MgGaF₅ (space group C2/c), -3.6% biaxial strain in the (100) plane | HSE06 | volume per atom: 11.2 Å^3/atom
In5Ga2Sb7 (space group R3m) | SG4 | bulk modulus: 45 GPa
BiNb₂Te₃ (space group P3̄m1), on the lattice of BiSb2Te3 | rev-vdW-DF2 (remark: doubtful: a control may not isolate what it is meant to, or may not be quite as described) | near-Fermi-level density of states (DOS, window half-width ≈ 0.4 eV): 0.574 states/eV per atom
SnSiO₃ (space group P2/c) | SCAN+rVV10 | volume per atom: 14.4 Å^3/atom